First-principles data

Zr3Rh2PdZn2Al (Amm2) was studied in r2SCAN, where its minimum Pd–Al interatomic distance equals 2.50 Å, its minimum Pd–Zn interatomic distance equals 2.58 Å, its minimum Rh–Al interatomic distance equals 2.66 Å and its minimum Zr–Rh interatomic distance equals 2.76 Å.

Within r2SCAN, SrCo4Ge6 (I-42m) is found to have a minimum Co–Ge interatomic distance of 2.29 Å and a minimum Sr–Ge interatomic distance of 3.07 Å.

Within r2SCAN, PdPt (I41/amd) is found to have a minimum Pd–Pt interatomic distance of 2.77 Å.

NbSeI (R3m) was studied in r2SCAN+rVV10, where its minimum Nb–Se interatomic distance equals 2.53 Å and its minimum Nb–I interatomic distance equals 2.98 Å.

Within r2SCAN, LaMgAl3 (I-4m2) is found to have a first-neighbor distance r(Al–Al) of 2.54 Å, a minimum Mg–Al interatomic distance of 2.73 Å and a minimum La–Al interatomic distance of 3.37 Å.

Within r2SCAN+U, KMnNpO6 (P312) is found to have a minimum Mn–O interatomic distance of 1.90 Å, a minimum Np–O interatomic distance of 2.01 Å and a minimum K–O interatomic distance of 2.74 Å.

CsMg4Sb2As (P4/mmm) was studied in r2SCAN+rVV10, where its minimum Mg–Sb interatomic distance equals 2.79 Å, its minimum Mg–As interatomic distance equals 2.85 Å and its minimum Cs–Sb interatomic distance equals 4.02 Å.

La3Sc2Mg3 (Immm) was studied in r2SCAN, where its minimum Sc–Mg interatomic distance equals 3.10 Å and its minimum La–Mg interatomic distance equals 3.38 Å.

Within r2SCAN+rVV10, NaMgSbCl6 (P-31c) is found to have a minimum Mg–Cl interatomic distance of 2.50 Å, a minimum Sb–Cl interatomic distance of 2.66 Å and a minimum Na–Cl interatomic distance of 2.80 Å.

Within r2SCAN+rVV10, C16H12Br2N2 (Cc) is found to have a minimum H–N interatomic distance of 1.01 Å, a minimum C–H interatomic distance of 1.08 Å, a minimum C–N interatomic distance of 1.32 Å, a first-neighbor distance r(C–C) of 1.37 Å and a minimum C–Br interatomic distance of 1.89 Å.

Within r2SCAN+U, NiF3 (C2) is found to have a minimum Ni–F interatomic distance of 1.79 Å.

Within r2SCAN+rVV10, PtPSe4 (C2/m) is found to have a minimum P–Se interatomic distance of 2.48 Å and a minimum Pt–Se interatomic distance of 2.50 Å.

Within r2SCAN+rVV10, Ni(N2H4)3(NO3)2 (P-3c1) is found to have a minimum N–H interatomic distance of 1.02 Å, a minimum O–N interatomic distance of 1.25 Å and a minimum Ni–N interatomic distance of 2.12 Å.

Within r2SCAN, Ba7Pd2In2 (Cmmm) is found to have a first-neighbor distance r(In–In) of 2.90 Å and a minimum Ba–Pd interatomic distance of 3.13 Å.

Within r2SCAN, LiBi2IrO6 (P21/c) is found to have a minimum Ir–O interatomic distance of 1.91 Å, a minimum Li–O interatomic distance of 2.09 Å and a minimum Bi–O interatomic distance of 2.28 Å.

Within r2SCAN, CaAg2Zn3 (P6/mmm) is found to have a first-neighbor distance r(Zn–Zn) of 2.68 Å, a minimum Ag–Zn interatomic distance of 2.70 Å and a minimum Ca–Ag interatomic distance of 3.10 Å.